| formula | space group | case | theory | remark | result |
|---|---|---|---|---|---|
| Zr-Ir-Co compound Zr2IrCo | P4/mmm | Sc dopant on a Zr site (Sc_Zr), 1 of 16 replaced | PBEsol | not the ground state | substitution energy -0.38 eV |
| Rb4SSe | P4/mmm | (101) surface, 13.5 Å film | r2SCAN | - | surface energy 0.17 J/m2 |
| yttrium scandium aluminum nitride YScAl2N4 | R3m | - | PBEsol | - | shear modulus (Hill average) 134.9 GPa; Young's modulus (Hill average) 333.8 GPa; elastic constant C11 394.4 GPa; elastic constant C12 133.8 GPa; elastic constant C13 93.22 GPa |
| double perovskite strontium aluminum niobate | - | Be dopant on an Al site (Be_Al), 1 of 4 replaced | r2SCAN | doubtful | net spin moment of the cell 0.292 μB; largest spin moment on one atom 0.026 μB |
| V3W3Ge2 | R32 | (10-10) surface, 3.9 Å film | vdW-DF3-opt2 | - | density of states within about 0.2 eV of the Fermi level 1.028 states/eV per atom |
| Nb3GeC | Cmcm | - | PET-OMat-S (machine-learned potential) | - | formation energy -0.57 eV/atom |
| Au-Zn-Cu compound Au3Zn7Cu | Cm | - | HSE06 | - | computed band gap 0.00 eV |
| GeSeS | Pc | - | GLLB-SC | - | mean electron effective mass 0.68 m_e |
| TaPd14Cu | P4/mmm | neutral Cu-on-Pd antisite (site 5 of 5), 32-atom cell | TASK | - | density of states within about 0.4 eV of the Fermi level 0.835 states/eV per atom |
| Sr-Ag-Pt compound Sr12AgPt3 | R-3 | - | r2SCAN | - | density 4.107 g/cm³; mean distance to the nearest neighbour 3.016 Å; lattice constant a 7.517 Å; lattice constant c 43.25 Å; mean distance from Pt to its 6 nearest neighbours 3.014 Å; mean distance from Ag to its 6 nearest neighbours 3.182 Å |
| zinc hexafluorostannate | R-3 | In dopant on a Sn site (In_Sn), 1 of 4 replaced | r2SCAN | - | computed widest gap near the Fermi level 4.468 eV; computed gap between filled and empty levels 0.000 eV |
| Y2TiPd9 | P4/mmm | neutral Y interstitial, 24-atom cell | PBEsol | doubtful: the cell's symmetry or starting geometry may have kept it from a lower structure | density of states within about 0.4 eV of the Fermi level 0.333 states/eV per atom |
| Zr-Rh-Cu compound ZrRh2Cu | P4/mmm | neutral vacancy on the Rh sublattice (V_Rh), supercell of 32 atoms | r2SCAN | doubtful | density of states within about 0.4 eV of the Fermi level 0.691 states/eV per atom |
| YTaN2O(110) | Pmc2_1 | 12.5 Å thick | optB86b-vdW | - | ionization energy 5.97 eV |
| BaAlBO3F2 | P-62c | Sn dopant on an Al site (Sn_Al), 1 of 6 replaced | r2SCAN | - | net spin moment of the cell 1 μB; largest spin moment on one atom 0.194 μB |
| yttrium ruthenium gallium carbide YRu2Ga2C | P4/mmm | Fe dopant on a Ru site (Fe_Ru), 1 of 8 replaced | r2SCAN+rVV10 | - | substitution energy 0.82 eV |
| trinickel boride(100) | I-4 | 8.3 Å thick | SOGGA | - | work function 4.85 eV |
| Zr-Ru compound Zr5Ru | C2/m | (100)-oriented surface, 10.2 Å thick | r2SCAN | - | surface energy 1.64 J/m2 |
| Li2BaGeO4 | I-42m | (100) surface, 8.1 Å film | HSE06 | - | electron affinity 2.52 eV |
| Ti-Nb-Mo compound TiNb5Mo6 | Immm | (001)-oriented surface, 20.3 Å thick | PBEsol | - | surface energy 2.76 J/m2 |
| Ta-Nb compound Ta2Nb5 | R-3m | (0001)-oriented surface, 6.6 Å thick | PBEsol | - | computed band gap 0.00 eV |
| W3PN2 | R32 | - | PBEsol | doubtful: the cell and its end members may not have kept one structure | energy of mixing from WN and WP in the P-6m2 structure 263.4 meV/atom |
| Zr3PtRhPdAlIn2 | Pm | - | PBEsol | - | formation energy -0.81 eV/atom |
| calcium palladium manganese germanide CaPdMnGe2 | I-4m2 | (100)-oriented surface, 6.2 Å thick | SevenNet-0 (machine-learned potential) | - | surface energy 0.87 J/m2 |